## alpha-B6O
r²SCAN results
first moment of the normalized boron partial phonon density of states: 770 cm-1
first moment of the normalized oxygen partial phonon density of states: 627 cm-1

## cubic Cr4 Cu1 S8 Zn1 [F-43m]
r²SCAN results
first moment of the normalized copper partial phonon density of states: 140 cm-1
first moment of the normalized zinc partial phonon density of states: 153 cm-1
first moment of the normalized chromium partial phonon density of states: 221 cm-1
first moment of the normalized sulfur partial phonon density of states: 271 cm-1

## hexagonal Ba1 Na1 P1 [P-62m]
r2SCAN+rVV10 results
first moment of the normalized sodium partial phonon density of states: 159 cm-1
first moment of the normalized barium partial phonon density of states: 82 cm-1
first moment of the normalized phosphorus partial phonon density of states: 183 cm-1

## tetragonal H9 Li5 Pt2 [I4/mcm]
r²SCAN results
first moment of the normalized lithium partial phonon density of states: 276 cm-1
first moment of the normalized platinum partial phonon density of states: 98 cm-1
first moment of the normalized hydrogen partial phonon density of states: 1070 cm-1

## cubic O8 Sr6 Ti1 [Fm-3m]
r²SCAN results
first moment of the normalized strontium partial phonon density of states: 146 cm-1
first moment of the normalized titanium partial phonon density of states: 276 cm-1
first moment of the normalized oxygen partial phonon density of states: 348 cm-1

## tetragonal Ga1 Ge1 Mn1 [P4/nmm]
r²SCAN results
first moment of the normalized manganese partial phonon density of states: 177 cm-1
first moment of the normalized gallium partial phonon density of states: 134 cm-1
first moment of the normalized germanium partial phonon density of states: 152 cm-1

## monoclinic Cd1 Cu2 S1 Se3 Sn1 [Cm]
r²SCAN results
arithmetic mean of the phonon frequencies: 145 cm-1
Debye temperature θD from the average phonon frequency: 279 K
largest frequency gap in the phonon band structure: 32 cm-1
phonon zero-point energy EZP: 27.0 meV/atom
mass-specific isochoric heat capacity at 298 K: 0.302 J g⁻¹ K⁻¹

## orthorhombic O8 W3 [Pbam]
r2SCAN+U results
first moment of the normalized tungsten partial phonon density of states: 196 cm-1
first moment of the normalized oxygen partial phonon density of states: 457 cm-1

## spinel CdFe2O4 [Fd-3m]
r2SCAN+U results
first moment of the normalized cadmium partial phonon density of states: 134 cm-1
first moment of the normalized iron partial phonon density of states: 235 cm-1
first moment of the normalized oxygen partial phonon density of states: 423 cm-1

## cubic Ca1 Co4 Cu3 O12 [Im-3]
r2SCAN+U results
first moment of the normalized calcium partial phonon density of states: 202 cm-1
first moment of the normalized copper partial phonon density of states: 280 cm-1
first moment of the normalized cobalt partial phonon density of states: 322 cm-1
first moment of the normalized oxygen partial phonon density of states: 487 cm-1

## hexagonal Mg17 Sr2 [P6_3/mmc]
r²SCAN results
first moment of the normalized strontium partial phonon density of states: 86 cm-1
first moment of the normalized magnesium partial phonon density of states: 177 cm-1

## LuCuS2 [P3m1]
r²SCAN results
first moment of the normalized lutetium partial phonon density of states: 104 cm-1
first moment of the normalized copper partial phonon density of states: 112 cm-1
first moment of the normalized sulfur partial phonon density of states: 261 cm-1